Computed values

HfZrN2 [P-1] by DFT-r2SCAN → near-Fermi-level density of states (DOS, window half-width ≈ 0.4 eV) 0.308 states/eV per atom
NbWMo [P3m1], Ag at the Mo position, with 25% silver by vdW-DF → near-Fermi-level density of states (DOS, window half-width ≈ 0.4 eV) 0.728 states/eV per atom
CoNi2S4 [I4_1/amd], neutral Ni-on-Co antisite, 28-atom cell, chemical potentials of the pure elements by r2SCAN+rVV10 (remark: doubtful: it includes the strain energy of another functional's geometry) → formation energy E_f -0.19 eV
TiReSi [P-62m], (10-10) surface, 7.8 Å film by DFT-r2SCAN → near-Fermi-level density of states (DOS, window half-width ≈ 0.2 eV) 0.703 states/eV per atom
La2Si3O9 [P6_3/m], Ga at the Si position, on 1 of 6 sublattice sites by DFT-r2SCAN → calculated largest gap near E_F 5.001 eV, calculated E_LUMO − E_HOMO 0.000 eV
HfSnS2Se2 [Pm], sheet, N = 3 layers by DFT (LDA) (remark: doubtful) → workfunction 6.08 eV
Tl2Te5 [I4/m] by DFT-PBEsol → C44 5.81 GPa
(100) TaW2Si6 surface [C2/m], film 7.9 angstroms in thickness by DFT-PBEsol → workfunction 4.34 eV
(11-20) ZrV2CN2 surface [P3m1], film 9.1 angstroms in thickness by DFT-PBE → workfunction 3.37 eV
SnGeSiN4 [Cc], neutral N monovacancy (site 1 of 4), 28-atom cell, chemical potentials of the pure elements by DFT-PBEsol → formation energy E_f 2.07 eV
Nb, neutral N interstitial defect, 32-atom supercell by DFT-PBE → near-Fermi-level density of states (DOS, window half-width ≈ 0.4 eV) 1.176 states/eV per atom
γ-NaFeO2 by DFT-PBEsol → maximum spin magnetic moment on a single atom 3.442 μB; vs measured: NaFeO2 (β, Pna21): ordered moment = 4.2 μB (for Fe, 290 K)
NbGe2 [P3212], neutral Nb-on-Ge antisite, 27-atom cell by DFT-PBEsol → mean radial displacement of the defect's first coordination shell (positive outward) 0.015 angstrom, max. displacement of host atoms 0.102 angstrom
IrRh2Al3 [C2/m], Cd substituting for Al (next to 2 Ir and 6 Rh), 1 in 12 by DFT (LDA) (remark: doubtful) → near-Fermi-level density of states (DOS, window half-width ≈ 0.4 eV) 0.234 states/eV per atom
Ba2MoWO8 [I-4] by DFT-PBEsol → volume 16.5 Å3/atom
(100) Cd3SSe2 surface [Imm2], film 6.5 angstroms in thickness by DFT-r2SCAN → surface energy per unit area 0.42 J/m2
BaAgBi [P6_3/mmc] by r2SCAN+D3(BJ) → formation energy from the elements -0.78 eV atom⁻¹
Mo2WSe3Te3 [Cm] by r2SCAN+D3(BJ) → mean nearest-neighbour (NN) distance of molybdenum for a coordination number of 6 2.626 angstrom, mean nearest-neighbour (NN) distance of tungsten for a coordination number of 6 2.624 angstrom
WMoSe4, neutral Mo monovacancy in a sheet, 36-atom supercell by DFT-PBEsol → calculated largest gap near E_F 0.800 eV, calculated E_LUMO − E_HOMO 0.045 eV
Ru2CuAl [Pmn21] by DFT-PBE → formation energy from the elements -0.10 eV atom⁻¹
CdBiS2Br [C2/m], As at the S position (4-fold site), on 1 of 12 sublattice sites by DFT (LDA) (remark: doubtful) → total magnetization of the cell 0.108 μB, maximum spin magnetic moment on a single atom 0.052 μB
AlVC2 [P6_3mc] by DFT-PBEsol → lattice constant a 3.295 angstrom, unit-cell parameter c 9.831 angstrom, density ρ 3.663 g/cm^3, mean nearest-neighbor separation 1.904 angstrom, shortest interatomic contact 1.837 angstrom
Ba2TiTaO6 [P4/mmm], neutral native Ta interstitial, 30-atom supercell by DFT-PBEsol → max. displacement of host atoms 0.416 angstrom
Al2PSb [Cm] by PBE+D3(BJ) (remark: doubtful: it includes the strain energy of another functional's geometry) → formation energy from the elements -0.28 eV atom⁻¹